At the r2SCAN with half a core hole level, an O atom (neighbours In at 2.08 Å (which has 6 O), In at 2.15 Å (4 O), In at 2.15 Å (5 O), In at 2.57 Å (5 O); 3.49 Å from the defect) at an O vacancy (charge 0; the missing O was bonded to 4 In; nearest metals In at 1.9 Å, In at 2.2 Å, In at 2.6 Å, In at 2.7 Å and Zn at 3.2 Å) in amorphous In-Ga-Zn oxide (In:Ga:Zn = 2:1:1) (1 eV broadening, energy scale calibrated to ZnO's measured peak) (remark: such values missed their lab check; a learned potential made the glass) shows an onset of the O K-edge absorption (where the cross-section reaches 0.25 Mb) of 531.14 eV, a centroid of the O K-edge absorption (over 528 to 548 eV) of 538.43 eV, a peak energy of the O K-edge absorption (1st of 2 peaks) of 533.5 eV and a peak energy of the O K-edge absorption (2nd of 2 peaks) of 539.3 eV.